First-principles data

compound & space group & functional & remark & mixing energy relative to TiS$_{2}$ and TiO$_{2}$ in the P$\bar{3}$m1 structure [meV/atom] \\
\hline
monoclinic Ti$_{3}$S$_{2}$O$_{4}$ & C2/m & r2SCAN+rVV10 & doubtful: it includes the strain energy of another functional's geometry & 13.99 \\
Ti3SO5 & P31m & r2SCAN+D3(BJ) & doubtful: the cell and its end members may not have kept one structure & 17.83 \\